Computed values

intermetallic Mo₃Al (No. 223), freestanding [110]-oriented nanowire, 0.44 nm in diameter,, 7 atoms per unit cell, composition Al₂Mo₅ | r2SCAN meta-GGA | share of the bulk's bonds lost in the ideal cut (bonds of up to 3.32 Å): 62 % | share of undercoordinated atoms in the ideal cut: 100 %
NbSi₂ (niobium disilicide) (No. 180), freestanding [0001]-oriented nanowire, 1.01 nm in diameter,, 36 atoms per unit cell, composition Nb₁₂Si₂₄ | r2SCAN meta-GGA | share of the bulk's bonds lost in the ideal cut (bonds of up to 3.14 Å): 27 % | share of undercoordinated atoms in the ideal cut: 75 %